Simulation summary

With r²SCAN+SOC, we obtain for Ba3PtO4 (I4/mmm) (-0.5% biaxial strain in the (001) plane) a cell volume per atom of 18.1 Å³/atom.